Computed values

According to r2SCAN, SrRh<sub>2</sub>As<sub>2</sub> (110) [No. 14] (7.8 Å slab) has a work function φ of 4.18 eV.